DFT results

- CaAgBi in P63mc, self-trapped hole: r2SCAN+rVV10 (remark: no self-trapped carrier was found) E_trap 0.00 eV
- rhombohedral Mg₂BrCl₃ in R-3m, Mg-site Ni, Wyckoff position 9e at (0.5, 0, 0): r2SCAN+rVV10 with HSE06 band edges donor level (+1/0) above E_v 0.73 eV, donor level (+1/0) below E_c 5.79 eV, acceptor level (0/-1) above E_v 4.66 eV, acceptor level (0/-1) below E_c 1.86 eV, double acceptor level (-1/-2) above E_v 6.32 eV, double acceptor level (-1/-2) below E_c 0.20 eV